DFT results

MgCd3S3Se (No. 6), I_S defect (site 3 of 3), substituted fraction x = 1/12 | TM | theoretical largest energy gap near the Fermi level: 1.352 eV | theoretical HOMO-LUMO energy gap ΔEHL: 0.000 eV
FrRbCu2Te2 (No. 8), Mn_Cu defect (site 1 of 2), substituted fraction x = 1/12 | HSE06 | lattice constant a: 14.61 angstrom | b lattice parameter: 4.464 angstrom | c: 6.836 angstrom | average of the 5 shortest interatomic distances from the doping site: 2.715 angstrom | change in average atomic volume: 1.316 %
Pb3SeTe2 (Immm), (001) surface, 20.1 Å film | LAK | ionization energy: 4.83 eV
ordered Hf0.75Ti0.25Se2 (No. 164) | rev-vdW-DF2 | theoretical energy gap: 0.00 eV
In2AlSb3 (No. 59), neutral V_In defect (site 2 of 2), relative to the pure elements, supercell of 24 atoms | PBEsol | formation energy: 0.79 eV
Y2NBi, (100)-oriented slab, about 11 Å thick, orientation given in the ordered crystal's axes, with lutetium in place of the outermost yttrium | HSE06 (remark: doubtful: the k-points may have missed a band edge, or a crossing of bands) | theoretical energy gap: 0.16 eV
Hf2TaRu(110) (No. 123), film thickness 9.1 Å | r²SCAN | specific surface energy: 2.15 J m⁻²
beta-Sr2GeN2(110), film thickness 4.8 Å | r²SCAN | specific surface energy: 0.71 J m⁻²
β-GaSe (No. 194), Ru_Ga defect, substituted fraction x = 1/16 | r2SCAN+D3(BJ) | energy of substitution: 2.72 eV
MgHfO3(10-11) (No. 148), film thickness 4.4 Å | mTASK | ionization energy: 5.35 eV
La2AgSi3 (No. 187), neutral O_i defect, 24-atom simulation cell | OFR2 | DOS within ~0.4 eV of EF: 0.478 states/eV per atom
La2Ni2Ga(100) (No. 65), film thickness 7.9 Å | PBEsol | specific surface energy: 1.23 J m⁻²
Sr2Pt4Si3 (No. 5), neutral V_Pt defect (4-fold site), relative to the pure elements, supercell of 36 atoms | SevenNet-l3i5 (machine-learned potential) | formation energy: 1.79 eV
CrWCN (No. 156), O_N defect, substituted fraction x = 1/9 | rMS-RPBEl (remark: doubtful: it includes the strain energy of another functional's geometry) | energy of substitution: -1.00 eV
Fe3N2(100) (No. 62), film thickness 8.5 Å | PBEsol (remark: doubtful) | specific surface energy: 1.43 J m⁻²
Cs2OsCl6 (No. 225) | PBEsol | net magnetic moment μ: 0.22 μB/atom
V2Pt(001) (No. 139), film thickness 11.8 Å | PBEsol | workfunction: 4.97 eV
Ge2Si5C (No. 82) | PBEsol | GH: 72.33 GPa | Hill Young's modulus EH: 177.0 GPa | c11: 176.8 GPa | c12: 69.94 GPa | c13: 72.91 GPa | c33: 176.0 GPa
Nb4CoPtAl6 (No. 164) | PBEsol | V/N: 14.9 A^3/atom
CdHg3SeTe3 (No. 160), Sb_Se defect, substituted fraction x = 1/4 | LDA (remark: doubtful: it includes the strain energy of another functional's geometry) | energy of substitution: 0.93 eV
Ni6ZnSn (No. 187), Co_Ni defect (site 2 of 2), substituted fraction x = 1/18 | HSE06 (remark: doubtful: the cells may be in different spin or electronic states, so their differences needn't come from the stated change) | DOS within ~0.4 eV of EF: 0.236 states/eV per atom | DOS spin polarization near EF: -8.69 % | cell spin magnetic moment: 13.15 Bohr magnetons | largest single-site spin moment (m_max): 2.169 Bohr magnetons
GaB4P5 (R3m), Sn substituting for Ga, 1 in 4 | r²SCAN | DOS within ~0.4 eV of EF: 0.136 states/eV per atom
Pt9ZnIn2 (No. 123) | OFR2 | DOS within ~0.4 eV of EF: 0.727 states/eV per atom
Co2NiAl3 (P4/mmm), (101) surface, 10.7 Å film | MEAM (force field) | specific surface energy: 2.06 J m⁻²